Computed values

According to RPBE-D3//r2SCAN+rVV10, SiMe3(OH) adsorbed on bare monoclinic HfO2(-111) (coverage 0.76 per nm², reacted: split into SiC3H9O (on Hf) and H (on O), 1 O-H bond opened) (remark: not checked against measurements; other products may be lower) has a reaction energy for chemisorption from the gas, with reaction at the surface (negative = exothermic) of -1.83 eV.